HSE06+D3(BJ) predicts that ordered Hf0.5Ti0.5S2 [P-3m1, #164] has a theoretical VBM–CBM gap of 1.12 eV.
r2SCAN predicts that the iron hafnium silicide Fe4HfSi3 [P4/mmm, #123] (-1% biaxial strain in the (001) plane) has a strain along the (001) plane normal of 0.756 %.
r2SCAN gives the Co-Nb-V compound Co4Nb3V [I4/mmm, #139] an atomic volume of 13.3 Å³ per atom.
PET-MAD-S 1.6 (machine-learned potential) gives the K-Na-Ba-Sn compound KNaBaSn [F-43m, #216] a wavenumber of the lowest-lying optical phonon at the Brillouin zone centre (negative if imaginary) of 83.61 cm^-1.
LDA gives the Sr-Zr-Au-Zn compound SrZrAu2Zn2 [P-3m1, #164] a DOS near E_F (about ±0.2 eV) of 0.620 states/eV per atom.
PBEsol predicts that the Ba-Pt-Ni compound BaPt2Ni [R-3m, #166] has a product of resistivity and electron mean free path, averaged over directions of 12.05 10⁻¹⁶ Ω m², a resistivity–mean free path product in the basal plane of 8.274 10⁻¹⁶ Ω m², a ρλ along the c-axis of 139.0 10⁻¹⁶ Ω m² and a Poisson's ratio (Hill) of 0.314.
TASK predicts that SrInAlTe4 [P4/nbm] has an electron effective mass of 0.23 m_0.
PBEsol gives PtAl4Sn [P4/mmm] an incompressibility of 89 GPa.